According to PBE, the (11-20) surface plane of Ag3 In1 in P-6m2, No. 187 (4.6 Å slab) has a mean distance to the nearest neighbour of 2.833 Å, a distance between the film's outermost nuclei of 3.883 Å and a shortest distance between two atoms of 2.747 Å.
According to PBEsol, a (111)-oriented slab of Mo (molybdenum) (about 8 Å thick, with niobium in place of the outermost molybdenum) has a mean distance to the nearest neighbour of 2.603 Å, a height between the outermost atoms of 6.928 Å and a distance from a replaced site to the nearest atom of the rest of the film of 2.569 Å.